Calculated properties

CHCHCCHCH* + O* → CHCHCCHC* + OH* step on the (100) surface of Rh by harmonic transition-state theory on rev-vdW-DF2 (remark: this method missed its lab check on barriers) => log10 of the forward rate coefficient in s⁻¹ per surface site at 200 °C, for unit coverages of the reactants 5.5, log10 of the forward rate coefficient in s⁻¹ per surface site at 300 °C, for unit coverages of the reactants 6.7, log10 of the forward rate coefficient in s⁻¹ per surface site at 400 °C, for unit coverages of the reactants 7.6, log10(k_rev/s⁻¹) at 300 °C, per site at unit coverages 9.8
the reaction Ru(acac)2(CO)2* → Ru(acac)2(CO)* + CO* on Ru(10-15) precovered with 4.1 CH3 per nm², 1.69 nm² cell, acac: acetylacetonate by harmonic transition-state theory on r²SCAN+rVV10//rev-vdW-DF2 (remark: the same calculation in rev-vdW-DF2 missed its lab check on clean surfaces' barriers; may be too fast, as any rise to the separated fragments isn't counted) => 200 °C forward rate constant, log10(k/s⁻¹) 10.1, 300 °C forward rate constant, log10(k/s⁻¹) 10.6, 400 °C forward rate constant, log10(k/s⁻¹) 11.0
reaction Ru(acac)(CO)* → Ru(acac)* + CO* on Al/Ru-terminated RuAl(110), acac: acetylacetonate by harmonic transition-state theory on rev-vdW-DF2 (remark: this method missed its lab check on barriers) => 200 °C forward rate constant, log10(k/s⁻¹) 7.9, 300 °C forward rate constant, log10(k/s⁻¹) 8.9, 400 °C forward rate constant, log10(k/s⁻¹) 9.6, log10(k_rev/s⁻¹) at 300 °C, per site at unit coverages 7.2
step MoOCl4* + B* → MoOCl3* + BCl* on Mo(321) with a preadsorbed B coverage of 16.2 nm⁻², surface cell area 1.11 nm² by harmonic transition-state theory on rev-vdW-DF2 (remark: this method missed its lab check on clean surfaces' barriers; it may split as it lands; the surface itself rearranges; the search may have missed a lower arrangement of the layer; may be too fast, as any rise to the separated fragments isn't counted) => log10 of the forward rate coefficient in s⁻¹ per surface site at 200 °C, for unit coverages of the reactants -2.7, log10 of the forward rate coefficient in s⁻¹ per surface site at 300 °C, for unit coverages of the reactants 0.0, log10 of the forward rate coefficient in s⁻¹ per surface site at 400 °C, for unit coverages of the reactants 1.9
reaction CHCHCCH* → CHCCH* + CH* on Mo/Si-terminated tetragonal MoSi2(110) by harmonic transition-state theory on rev-vdW-DF2 (remark: this method missed its lab check on barriers) => 200 °C forward rate constant, log10(k/s⁻¹) -1.5, 300 °C forward rate constant, log10(k/s⁻¹) 1.2, 400 °C forward rate constant, log10(k/s⁻¹) 3.1, log10(k_rev/s⁻¹) at 300 °C, per site at unit coverages -2.9
reaction Ir(C2H4)2(acac)* → Ir(C2H4)2* + acac* on Ir(211) precovered with 1.6 acac per nm², 1.82 nm² cell, acac: acetylacetonate by harmonic transition-state theory on rev-vdW-DF2 (remark: this method missed its lab check on clean surfaces' barriers; the layer has a lower arrangement that the search missed; the layer rearranges into a higher form than its reference, and a lower one may exist; the search may have missed a lower arrangement of the layer; DFT didn't follow the whole path; may be too fast, as any rise to the separated fragments isn't counted) => 200 °C forward rate constant, log10(k/s⁻¹) 8.6, 300 °C forward rate constant, log10(k/s⁻¹) 9.0, 400 °C forward rate constant, log10(k/s⁻¹) 9.3, log10 of the probability of reaction per impinging gas molecule at 300 °C, provided the layer does not block it 0.0
reaction Ni(tmeda)Cl* + Al(CH3)2Cl2* → Ni(tmeda)(CH3)Cl* + Al(CH3)Cl2* on Al-terminated NiAl(100), tmeda: tetramethylethylenediamine by harmonic transition-state theory on r²SCAN+rVV10//rev-vdW-DF2 (remark: the same calculation in rev-vdW-DF2 missed its lab check on barriers) => log10 of the forward rate coefficient in s⁻¹ per surface site at 200 °C, for unit coverages of the reactants -6.3, log10 of the forward rate coefficient in s⁻¹ per surface site at 300 °C, for unit coverages of the reactants -3.1, log10 of the forward rate coefficient in s⁻¹ per surface site at 400 °C, for unit coverages of the reactants -0.9
the reaction H2* → 2 H* on Al-terminated Al3Ta(110) precovered with 10.0 C per nm², 1.4 nm² cell by harmonic transition-state theory on rev-vdW-DF2 (remark: this method missed its lab check on clean surfaces' barriers; the surface itself rearranges; the layer rearranges into a lower form than its reference; counts from the reactant's rearranged layer; may include a further rebuilding of the surface; a lower path may have been missed) => 200 °C forward rate constant, log10(k/s⁻¹) 6.2, 300 °C forward rate constant, log10(k/s⁻¹) 6.8, 400 °C forward rate constant, log10(k/s⁻¹) 7.1
reaction Al(N(CH3)2)2* → Al(N(CH3)2)* + N(CH3)2* on Al/Cu-terminated η2-CuAl(001) (axes b < c < a) by harmonic transition-state theory on r²SCAN+rVV10//rev-vdW-DF2 (remark: the same calculation in rev-vdW-DF2 missed its lab check on barriers; the barrier may be too low, as DFT didn't follow the whole path) => 200 °C forward rate constant, log10(k/s⁻¹) -1.2, 300 °C forward rate constant, log10(k/s⁻¹) 1.4, 400 °C forward rate constant, log10(k/s⁻¹) 3.2, log10(k_rev/s⁻¹) at 300 °C, per site at unit coverages 6.2
reaction Hf(cyclo[CCHCHCHCH])(Cp)* → Hf(cyclo[CCHCHCHCH])* + (Cp)* on Hf/N-terminated HfN(100) by harmonic transition-state theory on r²SCAN+rVV10//rev-vdW-DF2 (remark: the same calculation in rev-vdW-DF2 missed its lab check on barriers; DFT didn't follow the whole path) => 200 °C forward rate constant, log10(k/s⁻¹) -0.2, 300 °C forward rate constant, log10(k/s⁻¹) 2.1, 400 °C forward rate constant, log10(k/s⁻¹) 3.7
the reaction Co(CH2CHCH2)(CO)3* → Co(CH2CHCH)(CO)3* + H* on Si-terminated CoSi2(111) precovered with 8.1 H per nm², 1.49 nm² cell by harmonic transition-state theory on RPBE//rev-vdW-DF2 (remark: the layer has a lower arrangement that the search missed; the barrier may be far too high, as the path may not begin at the reactant's lowest pose; may be too fast, as any rise to the separated fragments isn't counted; the reactant is unbound in this method, so this means little) => 200 °C forward rate constant, log10(k/s⁻¹) 6.2, 300 °C forward rate constant, log10(k/s⁻¹) 7.6, 400 °C forward rate constant, log10(k/s⁻¹) 8.5
reaction NiCp(NO)* → Ni(cyclo[CCHCHCHCH])(NO)* + H* on Ni/Si-terminated NiSi(111) precovered with 2.6 Si per nm², surface cell area 1.16 nm² by harmonic transition-state theory on r²SCAN+rVV10//rev-vdW-DF2 (remark: the same calculation in rev-vdW-DF2 missed its lab check on clean surfaces' barriers; an adsorbed state may be short-lived; may be too fast, as any rise to the separated fragments isn't counted) => 200 °C forward rate constant, log10(k/s⁻¹) -0.8, 300 °C forward rate constant, log10(k/s⁻¹) 1.5, 400 °C forward rate constant, log10(k/s⁻¹) 3.2
the reaction cyclo[CCH2CH2CHCHCH2CH2CH]* → cyclo[CCH2CHCHCHCH2CH2CH]* + H* on Al/Cu-terminated θ-CuAl2(101) by harmonic transition-state theory on optB88-vdW//rev-vdW-DF2 (remark: the same calculation in rev-vdW-DF2 missed its lab check on barriers) => 200 °C forward rate constant, log10(k/s⁻¹) 3.3, 300 °C forward rate constant, log10(k/s⁻¹) 4.8, 400 °C forward rate constant, log10(k/s⁻¹) 5.9, log10(k_rev/s⁻¹) at 300 °C, per site at unit coverages 5.4
NiN_ads → Ni_ads + N_ads on Ni2Al3(10-11), Al-terminated by harmonic transition-state theory on r²SCAN+rVV10//rev-vdW-DF2 (remark: the same calculation in rev-vdW-DF2 missed its lab check on barriers; the saddle has no imaginary mode on a rigid slab; the saddle is mainly another motion than the bond's breaking) => 200 °C forward rate constant, log10(k/s⁻¹) 12.2, 300 °C forward rate constant, log10(k/s⁻¹) 12.3, 400 °C forward rate constant, log10(k/s⁻¹) 12.3, log10(k_rev/s⁻¹) at 300 °C, per site at unit coverages -3.6
Pt(acac)(ads) + O(ads) → Pt(ads) + CH3C(O)2CHC(CH3)O(ads) on Pt(111), acac: acetylacetonate by harmonic transition-state theory on r²SCAN+rVV10//rev-vdW-DF2 (remark: the same calculation in rev-vdW-DF2 missed its lab check on barriers; the path may rise further; the barrier may be too low, as DFT didn't follow the whole path; only an estimate, as no saddle converged) => log10 of the forward rate coefficient in s⁻¹ per surface site at 200 °C, for unit coverages of the reactants -5.5, log10 of the forward rate coefficient in s⁻¹ per surface site at 300 °C, for unit coverages of the reactants -2.6, log10 of the forward rate coefficient in s⁻¹ per surface site at 400 °C, for unit coverages of the reactants -0.5, log10(k_rev/s⁻¹) at 300 °C, per site at unit coverages 5.1
HCN* → CN* + H* on the Al-terminated D0₂₃ ZrAl3(110) surface by harmonic transition-state theory on rev-vdW-DF2 (remark: this method missed its lab check on barriers) => 200 °C forward rate constant, log10(k/s⁻¹) 3.1, 300 °C forward rate constant, log10(k/s⁻¹) 5.0, 400 °C forward rate constant, log10(k/s⁻¹) 6.3, log10(k_rev/s⁻¹) at 300 °C, per site at unit coverages 6.2, log10 of the reactive uptake coefficient per gas-surface collision at T = 300 °C 0.0